With LAK on r²SCAN geometries, we obtain for an O atom (bonded to 1 In, 1 Ga and 2 Zn; 2.95 Å from the defect) at interstitial H (charge -1; as a hydroxyl; nearest metals Zn at 2.4 Å, Zn at 2.4 Å, In at 2.5 Å, Ga at 2.6 Å and In at 2.6 Å) in amorphous phase of InGaZnO4 (270 K/ps quench) (remark: such values missed their lab check; a learned potential made the glass; metals trap two of the electrons, and in HSE06 such forms are almost never as stable as charge +1) a nuclear quadrupole coupling constant C_Q of ¹⁷O of -2.26 MHz.
With r2SCAN meta-GGA, we obtain for an O atom (bonded to 3 Ga; 2.56 Å from the defect) at interstitial H (charge -1; as H on metal; nearest metals Ga at 1.7 Å, Ga at 2.0 Å, Ga at 2.2 Å, Ga at 2.7 Å and Ga at 2.9 Å) in amorphous gallium-zinc oxide (5:1 Ga:Zn) (remark: such values missed their lab check; a learned potential made the glass; usually not the lowest form at this charge) a nuclear quadrupole coupling constant C_Q of ¹⁷O of 6.36 MHz and a η (EFG) of 0.34.
Calculations on an O atom (bonded to 2 Ga and 1 Zn; 2.85 Å from the defect) at interstitial H (charge -1; as a hydroxyl; nearest metals Zn at 2.4 Å, In at 2.7 Å, In at 2.8 Å, Ga at 2.8 Å and Ga at 3.0 Å) in a-InGaZnO (In:Ga:Zn = 1:3:2) with HSE06 on r²SCAN geometries (remark: such values missed their lab check; a learned potential made the glass; it may ionize in a larger cell; metals trap two of the electrons, and in HSE06 such forms are almost never as stable as charge +1) yield a nuclear quadrupole coupling constant C_Q of ¹⁷O of 5.80 MHz.
With r2SCAN meta-GGA, we obtain for an O atom (bonded to 1 In and 2 Ga; 2.92 Å from the defect) at an O vacancy (charge 0; the missing O was bonded to 3 In and 1 Zn; nearest metals Zn at 1.8 Å, In at 1.9 Å, In at 2.1 Å, In at 2.2 Å and In at 3.6 Å) in a-InGaZnO (In:Ga:Zn = 2:1:1) (remark: such values missed their lab check; a learned potential made the glass; includes a lasting rearrangement of the glass) a nuclear quadrupole coupling constant C_Q of ¹⁷O of 4.91 MHz and a η (EFG) of 0.35.